First-principles data

r2SCAN with HSE06 band edges predicts that Ir on ZnO(10-10) (remark: this method failed its lab check) has an Ec − EF at the interface of 0.44 eV and an EF − Ev at the interface of 2.06 eV. When Ir on ZnO is measured, the Schottky barrier for electrons is 0.54 eV ((0001) face, Zn-terminated, n-type).
r2SCAN+rVV10 with HSE06 band edges predicts that tetragonal Hf₅Te₄(110) deposited on rhombohedral In₅Cl₉(011̄2) (remark: this method failed a lab check: a barrier's change between two metals on one substrate) has an Ec − EF at the interface of 0.35 eV and an EF − Ev at the interface of 3.33 eV.